DFT results

Calculations on Ga₃Al₂O₆(AsO₄) in Pmn2₁ with r2SCAN+rVV10 yield a computed bandgap energy of 3.81 eV.
Calculations on S vacancy in Rb2Pd3S4 in Fmmm with the study of a defect in HSE06 (with r2SCAN's lattice and size correction) yield a depth of the defect donor level from the conduction band edge (HSE06 hybrid functional) of 1.77 eV, a HSE06 acceptor ionisation energy of the defect, measured from the top of the valence band of 2.02 eV and a HSE06-calculated depth ΔE of the deepest defect level from the closer of E_c and E_v of 0.49 eV.
Calculations on CoRu₂Zn in P-6m2 with r2SCAN meta-GGA yield an incompressibility of 226 GPa.
Calculations on Sr₃TaF₁₁ in Fmmm with r2SCAN+rVV10 yield a formation energy from the elements of -4.01 eV per atom.
Calculations on the (001) facet of Sc₃Ag₂Zn₂ in I4/mmm with r2SCAN meta-GGA yield a surface energy σ of 1.38 J/m².
Calculations on Hᵢ in Li₃N in Pm-3m with the study of a defect (r2SCAN, against HSE06's band edges) yield a formation energy of the defect with the Fermi level at mid-gap, under growth conditions that favour it of -0.02 eV.
With r2SCAN meta-GGA, we obtain for the (10-12) facet of Mg₂CuZn₃ in P6₃/mmc a surface energy σ of 1.24 J/m².
With r2SCAN meta-GGA, we obtain for neutral V_O in Nb₂Mo₂O₁₁ in Pmn2₁ (O-rich) an E_f of 2.65 eV.
Calculations on the (0001) facet of La₃CuSnS₇ in P6₃ with r2SCAN meta-GGA (remark: may be polar) yield a surface energy σ of 0.73 J/m².
Calculations on W3TeS5 in C2/m with r2SCAN+rVV10 yield a magnetic moment of 0.00 μB per atom.
Calculations on PbSm₂ZrO₇ in P2/c (species: O2) with r2SCAN meta-GGA yield a reaction energy for O₂ evolution of 1.55 eV per molecule and a first-stage gravimetric O₂ release capacity of 1.2 %.
Calculations on Y₂MgNiO₆ in P2₁/m with r2SCAN+U yield a modulus of elasticity in shear of 96 GPa and a Young's modulus of 245 GPa.
With r2SCAN meta-GGA, we obtain for Cs₂Ti₃O₆ in P-1 a formation energy from the elements of -2.84 eV per atom.
With r2SCAN meta-GGA, we obtain for neutral V_Sn in LuPdSn in F-43m (Sn-rich) an E_f of 2.53 eV.
With r2SCAN meta-GGA, we obtain for TbWN₃ in Iba2 a mass per unit volume of 9.46 g cm⁻³ and a decomposition energy (negative if stable) of 35 meV per atom.
With r2SCAN+rVV10, we obtain for the (102) facet of Zn₂AsBr in I-42d a surface energy σ of 0.54 J/m².
With r2SCAN+U, we obtain for Co₈OsO₄(SO₄)₇ in P1 (remark: the magnetic order is undecided) a magnetic moment of 0.12 μB per atom.
Calculations on Nd₂HfN₃ in P-3m1 with r2SCAN meta-GGA yield a volume of 14.9 A^3/atom.
Calculations on Hᵢ in CdZnBe₂Te₄ in I-4 with r2SCAN+rVV10, against HSE06's band edges yield a donor ionization energy of 1.79 eV, an acceptor charge transition level referenced to the VBM of 1.00 eV, an energy separation between the deepest defect level and the nearest band edge of 1.00 eV and a formation energy of H_i⁺ at the VBM of 1.20 eV.
With r2SCAN meta-GGA, we obtain for the (111) facet of cubic spinel LiRh₂O₄ an electron work function of 4.02 eV.
Calculations on Rb₂CdO₂ in Pbcn with HSE06 hybrid DFT yield a computed smallest direct gap of 2.71 eV.
With r2SCAN meta-GGA, we obtain for the (10-10) surface of Ga38As33 in P31m (remark: on the second side of (10−10), nearest to As and Ga) a r2SCAN activation energy for H₂ dissociation from the gas phase of 0.17 eV and an E_TS(H₂ dissociation, r²SCAN) of 0.17 eV.
With r2SCAN+rVV10, we obtain for MgGeS2 in R-3m a formation energy from the elements of -0.88 eV per atom.
With r2SCAN meta-GGA, we obtain for ZrWTeO₈ in P2 a mass per unit volume of 6.19 g cm⁻³, a decomposition energy (negative if stable) of 30 meV per atom and an E_coh per atom of 5.70 eV per atom.